DFT results

Compound, Case, Theory, Remark, Segregation energy relative to a substitutional site in bulk RhAl (negative = favorable segregation) [eV]
Mg substituting for Rh at the Σ5 (310)[001] symmetric tilt grain boundary in CsCl-type RhAl, "substituting for Rh 1.3 Å from the boundary plane, one solute atom per 0.84 nm²", DFT (r2SCAN), not checked against measurements, -1.66